We ran rev-vdW-DF2 on Zn in place of one Co atom 4.3 Å below the Co/Si-terminated CoSi(100) surface and found that its height of Zn above the clean surface's top atoms is -4.33 Å, its displacement of Zn from the lattice site is 0.04 Å, its distance from Zn to the nearest Si is 2.45 Å, its distance from Zn to the nearest Co is 2.60 Å, its Bader charge of Zn is 0.17 e and its largest displacement of a host atom is 0.17 Å. When Cu on Ti's site in amorphous Ti42Si8N50 (mean over sites) is calculated with RPBE on r2SCAN geometries (remark: not checked against measurements; a learned potential made the glass; some hops differ from the host atom's; sites were chosen for an easy hop of the host's atom), the binding energy to a neighbouring Ti vacancy (positive if they attract) is 0.19 eV. When a Zn atom (neighbours O at 1.97, 2.00 and 2.07 Å; nearest metal Zn at 2.86 Å; 1.85 Å from the defect) at an O vacancy (charge +1; the missing O was bonded to 4 Zn; nearest metals Zn at 1.8 Å, Zn at 1.8 Å, Zn at 1.9 Å, Zn at 2.1 Å and Ga at 3.4 Å) in amorphous oxide with a metal composition of In:Ga:Zn = 5:1:6 is calculated with LAK on r2SCAN geometries (remark: a learned potential made the glass; it may ionize in a larger cell; this form is never the stable one in HSE06), the net s spin on the atom (in its PAW sphere) is 0.018 electrons, the net p spin on the atom (in its PAW sphere) is 0.019 electrons and the net d spin on the atom (in its PAW sphere) is 0.014 electrons. When a single Mn dopant replacing a host atom 4.4 Å under the W(110) surface is calculated with rev-vdW-DF2, the height of Mn above the clean surface's top atoms is -4.45 Å, the displacement of Mn from the lattice site is 0.03 Å, the distance from Mn to the nearest W is 2.71 Å, the Bader charge of Mn is 0.16 e, the change in the slab's magnetic moment is 2.2 μB and the largest displacement of a host atom is 0.05 Å. We ran r2SCAN+rVV10 on an Al atom (bonded to 3 H and N, and to 2 Ni and Si of the surface) of intact adsorbed AlH3(NMe3) on clean NiSi(010) slab (Miller indices referred to the Pnma cell with b shortest) (adsorbed at a surface density of 0.89 × 10¹⁴ per cm²) (remark: the thin slab distorts; the surface is metastable, as it has a lower form; at best metastable, as a reacted form is lower) and found that its shortest bond length Al-H is 1.71 Å, its longest bond length Al-H is 1.79 Å, its bond length Al-N is 2.01 Å, its shortest bond length Al-Ni (to the surface) is 2.30 Å, its longest bond length Al-Ni (to the surface) is 2.34 Å and its bond length Al-Si (to the surface) is 2.65 Å. We ran harmonic transition-state theory on r2SCAN+rVV10//rev-vdW-DF2 on Mo–O bond scission in MoO((CH3)3CN)* to form Mo((CH3)3CN)* and O* on Mo(110) (remark: the same calculation in rev-vdW-DF2 missed its lab check on barriers; a bond is so stretched that an adsorbate may be little more than its pieces; a ligand is bound by another atom than usual; the saddle has no imaginary mode on a rigid slab; the barrier may be too low, as DFT didn't follow the whole path; an earlier saddle may be higher) and found that its log10 of the backward rate constant in s⁻¹ (300 °C, per site at unit coverages) is 7.8. When Sr-site-substituted SrHfO3 in the perovskite structure (6 Ca per 8 f.u.) (one SQS supercell relaxed to zero stress, P21/m symmetry) is calculated with r2SCAN+rVV10 (remark: not checked against measurements), the effective coordination number of Sr is 7.2, the largest displacement of Sr from its ideal site is 0.23 Å, the mean bond length of Hf is 2.079 Å, the shortest bond of Hf is 2.062 Å, the effective coordination number of Hf is 6 and the largest displacement of Hf from its ideal site is 0.04 Å. When CH3CCH2 adsorbed on the Al-terminated (110) surface of γ-TiAl is calculated with rev-vdW-DF2 (remark: this method missed its lab check), the formation energy (against CH4(g) and H2(g)) is 2.52 eV. When Ga–As bond cleavage in Ga(OH)2(H2O)-AsH2 (a cluster model of GaAs) by OH⁻ in aqueous solution (with 2 extra water molecules treated explicitly, 1 mol L⁻¹ etchant, via hydrolysis) is calculated with r2SCAN-D4/SMD//B3LYP-D4 (remark: this method missed its lab check; the metal has fewer neighbors than in many solids, so may react far more easily than its film; the metal may hold too few waters; ωB97M-V's barriers on metals are below measured ones), the Gibbs energy barrier at 25 °C (largest rise from the reactants or any minimum reached first) is 87.9 kJ/mol and the log10 of the Eyring rate per bond in s⁻¹ (25 °C, 1 mol/L of etchant) is -2.6. When gaseous SiH3SiH (name: silylsilylene) is calculated with ωB97M-V without VV10//ωB97X-D3(BJ), the dipole moment is 0.31 D. We ran r2SCAN+rVV10 on the reaction Si-O + HF → Si-F + H-O of one molecule with one Si-O bond in non-crystalline Hf2Si2O5N2 (at one 1.59 Å bond picked as typical, with the attacked Si bonded to 2 O and 2 N, and the leaving O to 1 Si and 1 Hf at an angle of 171° to the bond) (remark: barely checked against measurements; a learned potential made the glass; other bonds change too; probably about 0.2 eV too low, to judge by coupled cluster on molecules; the search is unsure in glasses with a metal; the attacked bond doesn't fully break) and found that its transition-state energy (relative to the free gas and the empty glass) is 0.54 eV. When the 90° partial dislocation of Shockley type in C [Fd-3m] (Burgers vector 1/6⟨112⟩, line along ⟨110⟩, glide plane (111), core structure: glide set, with the single-period reconstruction, dipole array with cores 12 Å apart) is calculated with r2SCAN (remark: this method missed its lab check), the core energy above that of the lowest structure in r2SCAN is 0.227 eV/Å.